Simulation summary

Q: What does r2SCAN+rVV10 give for V2Se9 (C2/c, #15)?
A: The cell volume per atom is 25 A^3/atom.

Q: What does r2SCAN with HSE06 band edges give for an interstitial hydrogen atom (H_i) in diamond-cubic Ge (at the chemical potential limit most favorable to the defect)?
A: The charge-state +1 formation energy (EF at the VB maximum) is 1.89 eV, the charge-state 0 formation energy (EF at the VB maximum) is 2.48 eV and the charge-state -1 formation energy (EF at the VB maximum) is 2.68 eV.